First-principles data

orthorhombic Al2 As1 In1 P2 in Imm2 by PET-OMat-S+D3(BJ) (machine-learned potential) -> elastic Debye temperature 374.8 K
tetragonal Ta-Nb-Rh compound TaNb2Rh3 in P4/mmm by HSE06 -> calculated band gap 0.00 eV
orthorhombic Ti-Nb-Pt compound TiNb2Pt in Ama2 by PBEsol -> volume 16.4 Å³/atom
tetragonal Ta-Ag compound Ta2Ag in P4/nmm, with the lattice vectors of Ta2Pd by HISS+SOC -> density of states within about 0.2 eV of the Fermi level 0.440 states/eV per atom
Sr2MnO4 in I4/mmm, +2.4% biaxial strain in the (100) plane by HSE06 (remark: not the ground state) -> largest spin moment on one atom 2.668 μB, energy relative to the unstrained cell 12.33 meV/atom, mean in-plane stress, positive in tension 6.128 GPa; vs lab value: unstrained Sr2MnO4 (K2NiF4 type, I4/mmm): ordered moment = 2.42 μB (for Mn, along c, neutron diffraction)
trigonal C2 Si2 Ta1 V3 in P3m1 by WC (remark: doubtful: it includes the strain energy of another functional's geometry) -> formation energy -0.61 eV/atom
tetragonal Ge1 La1 Mo1 O8 Y1 in I-4 by vdW-DF-cx -> hole mass (harmonic mean over directions) 2.694 m_e
monoclinic scandium aluminum tantalum oxide ScAlTa2O8 in P2/m by PET-OMAD-S (machine-learned potential) -> lowest optical phonon at the zone centre (negative if imaginary) 48.97 cm⁻¹
cubic Ti-Ni-Cu-Al compound TiNiCuAl in F-43m, -1% biaxial strain parallel to (001) by optB86b-vdW -> volume 12.9 Å³/atom
trigonal Cd1 Mg7 S5 Se3 in P3m1 by PET-OMat-S (machine-learned potential) -> shear modulus (Hill average) 16.74 GPa, Young's modulus (Hill average) 45.18 GPa, elastic constant C11 74.18 GPa, elastic constant C12 41.86 GPa, elastic constant C13 34.20 GPa, elastic constant C33 81.74 GPa
L12 ZnPt3 by TM (remark: doubtful) -> density of states within about 0.2 eV of the Fermi level 0.887 states/eV per atom, mean Fermi velocity 4.116 10⁵ m/s
hexagonal H1 I2 K1 in P63/mmc by PBEsol -> hole mass (harmonic mean over directions) 1.049 m_e, shear modulus (Hill average) 1.31 GPa, Young's modulus (Hill average) 3.74 GPa, elastic constant C11 8.46 GPa, elastic constant C12 6.23 GPa, elastic constant C13 7.75 GPa